Simulation summary

Q: What does RPBE on r2SCAN geometries give for substitutional Y on the Ru site at the maximum of the generalized stacking fault energy (GSFE) curve for 1/3[-12-10] slip on the (10-10) plane in Ru (P6_3/mmc) (remark: not checked against measurements; the reference site may not be converged)?
A: The segregation energy at the site closest to the fault plane (negative = bound) is -1.304 eV.

Q: What does BEEF-vdW on rescaled rev-vdW-DF2 geometries give for a δ-Ni2Si(100) slab with one atom of its terminating Ni plane replaced by Si (b < a < c setting) (remark: the same calculation in rev-vdW-DF2 missed its lab check on pure metals)?
A: The segregation energy relative to the equivalent site 4.4 Å below the surface (negative if this site is favored) is -1.46 eV.

Q: What does RPBE on rescaled rev-vdW-DF2 geometries give for Mo in place of one Co atom 0.1 Å below the Co/Si-terminated CoSi(100) surface (remark: the same calculation in rev-vdW-DF2 missed its lab check on pure metals)?
A: The segregation energy relative to the equivalent site 4.3 Å below the surface (negative if this site is favored) is -0.57 eV.

Q: What does r2SCAN (VASP) give for Sn_As at the (111) intrinsic stacking fault in InAs (F-43m) (charge state -1) (remark: not checked against measurements; uncertain by about 0.005 eV from the potential step across the fault)?
A: The dopant segregation energy at the site closest to the fault plane, taken from the side of the polar fault with the lower dopant energy, negative values meaning segregation is favored is 0.018 eV and the minimum segregation energy over sites near the planar fault, for the side of the polar fault on which the defect has the lower energy, negative if bound to the fault is 0.007 eV.

Q: What does HSE06 on r2SCAN geometries give for C solute atom at an N lattice site, coherent TB on (111), in BN (F-43m) (rotational twin, charge state -1) (remark: not checked against measurements)?
A: The dopant segregation energy at the site closest to the fault plane, taken from the side of the polar fault with the lower dopant energy, negative values meaning segregation is favored is 0.045 eV and the minimum segregation energy over sites near the planar fault, for the side of the polar fault on which the defect has the lower energy, negative if bound to the fault is -0.024 eV.

Task: estimate the r2SCAN meta-GGA result for W on Ta's site at the stacking fault on (0001) in TaSi2 (P6222) (with a shift of 1/6[2-1-10]) (remark: not checked against measurements).
Answer: segregation energy at the site closest to the fault plane (negative = bound) -0.002 eV, segregation energy at the lowest-energy site near the fault (negative = bound) -0.076 eV and Δγ per 1% of sites (dilute random solution estimate) -1.8 mJ/m²

Q: What does RPBE on r2SCAN geometries give for substitutional Au on the Mo site at the maximum of the generalized stacking fault energy (GSFE) curve for 1/2[11-1] slip on the (112) plane in Mo (Im-3m) (remark: not checked against measurements)?
A: The segregation energy at the site closest to the fault plane (negative = bound) is -1.074 eV.

Task: estimate the r2SCAN meta-GGA result for Sn on Si's site at the stacking fault on (110) in MoSi2 (I4/mmm) (with a shift of 1/4[1-11]) (remark: not checked against measurements).
Answer: segregation energy at the site closest to the fault plane (negative = bound) 0.158 eV and segregation energy at the lowest-energy site near the fault (negative = bound) -0.013 eV

Task: estimate the HSE06 on r2SCAN geometries result for Si solute atom at an C lattice site, coherent TB on (111), in C (Fd-3m) (charge state 0) (remark: not checked against measurements).
Answer: segregation energy at the site closest to the fault plane (negative = bound) -0.206 eV

Q: What does HSE06 on r2SCAN geometries (VASP) give for P on Ge's site at the intrinsic stacking fault on (111) in Ge (Fd-3m) (charge +1) (remark: not checked against measurements)?
A: The segregation energy at the site closest to the fault plane (negative = bound) is -0.021 eV.

Task: estimate the PBEsol on r2SCAN geometries result for Zr solute atom at an Rh lattice site, coherent TB on (111), in Rh (Fm-3m) (remark: not checked against measurements).
Answer: segregation energy at the site closest to the fault plane (negative = bound) -0.053 eV and segregation energy at the lowest-energy site near the fault (negative = bound) -0.131 eV

Task: estimate the r2SCAN meta-GGA result for the N vacancy at the I2 stacking fault on (0001) in InN (P63mc) (charge +1) (remark: not checked against measurements).
Answer: dopant segregation energy at the site closest to the fault plane, taken from the side of the polar fault with the lower dopant energy, negative values meaning segregation is favored 0.049 eV and minimum segregation energy over sites near the planar fault, for the side of the polar fault on which the defect has the lower energy, negative if bound to the fault 0.005 eV

Q: What does RPBE on rescaled r2SCAN geometries (VASP) give for Ca on Al's site at the intrinsic stacking fault on (111) in Al (Fm-3m) (remark: not checked against measurements)?
A: The segregation energy at the site closest to the fault plane (negative = bound) is -0.214 eV.

Task: estimate the HSE06 on r2SCAN geometries (VASP) result for Ga-site Zr at the (111) ESF in GaAs (F-43m) (charge state +1) (remark: not checked against measurements; uncertain by about 0.005 eV from the potential step across the fault).
Answer: dopant segregation energy at the site closest to the fault plane, taken from the side of the polar fault with the lower dopant energy, negative values meaning segregation is favored -0.090 eV

Q: What does HSE06 on r2SCAN geometries (VASP) give for In occupying the Si lattice site at a (4,4)-type quadruple Shockley fault lying in the (0001) plane of SiC (P6_3mc) (4H polytype, Zhdanov notation read towards the Si face, charge state -1) (remark: not checked against measurements; uncertain by about 0.01 eV from the potential step across the fault)?
A: The segregation energy (on the site nearest the fault plane, negative if bound, from the bulk's hexagonal site, from the side of the polar fault on which the guest's energy is lower) is 0.124 eV.

Task: estimate the PBEsol on r2SCAN geometries result for Sb on W's site at the top of the slip by 1/2[1-11] on (110) in W (Im-3m) (remark: not checked against measurements).
Answer: segregation energy at the site closest to the fault plane (negative = bound) -1.099 eV

Q: What does PBEsol on r2SCAN geometries give for zirconium on a rhenium site at an I2-type (0001) stacking fault in Re (P6_3/mmc) (remark: not checked against measurements)?
A: The segregation energy at the site closest to the fault plane (negative = bound) is -0.655 eV.

Q: What does BEEF-vdW on rescaled rev-vdW-DF2 geometries give for a single Ta-for-Ni substitution 0.7 Å under the terminating Si plane of NiSi2(111) (remark: the same calculation in rev-vdW-DF2 missed its lab check on pure metals; reference state: a whole plane shifted sideways, so it may depend on the slab's size)?
A: The segregation energy relative to the equivalent site 3.8 Å below the surface (negative if this site is favored) is -0.78 eV.

Q: What does r2SCAN+rVV10 on rescaled rev-vdW-DF2 geometries give for Ta in place of one Co atom 0.2 Å below the Al/Co-terminated CoAl(110) surface (remark: the same calculation in rev-vdW-DF2 missed its lab check on pure metals; the slab may have a lower magnetic state; reference state: run without spin, though it may be magnetic)?
A: The segregation energy relative to the equivalent site 4.1 Å below the surface (negative if this site is favored) is -1.68 eV.

Task: estimate the RPBE on rescaled r2SCAN geometries (VASP) result for Pd on Au's site at the coherent twin boundary on (111) in Au (Fm-3m) (remark: not checked against measurements).
Answer: segregation energy at the site closest to the fault plane (negative = bound) 0.030 eV and segregation energy at the lowest-energy site near the fault (negative = bound) 0.017 eV

Task: estimate the r2SCAN (VASP) result for substitutional Ge on the Sb sublattice at an anti-phase boundary on (110) in GaSb (F-43m) (charge state -1) (remark: not checked against measurements).
Answer: segregation energy at the site closest to the fault plane (negative = bound) -0.107 eV

Q: What does PBEsol on rescaled r2SCAN geometries (VASP) give for substitutional Cd on the Ga sublattice at an anti-phase boundary on (110) in GaP (F-43m) (translated along the interface relative to the ideal geometry, total charge -1) (remark: not checked against measurements; the reference site may not be converged)?
A: The segregation energy at the site closest to the fault plane (negative = bound) is 0.179 eV and the segregation energy at the lowest-energy site near the fault (negative = bound) is -0.151 eV.

Task: estimate the PBEsol on r2SCAN geometries result for Zn-site Fe at an IDB* on the (10-10) plane in ZnO (P6_3mc) (charge state +1) (remark: not checked against measurements).
Answer: segregation energy at the site closest to the fault plane (negative = bound) 0.026 eV and segregation energy at the lowest-energy site near the fault (negative = bound) -0.080 eV

Q: What does PBEsol on r2SCAN geometries give for hafnium on an osmium site at an I2-type (0001) stacking fault in Os (P6_3/mmc) (remark: not checked against measurements)?
A: The segregation energy at the site closest to the fault plane (negative = bound) is -0.620 eV.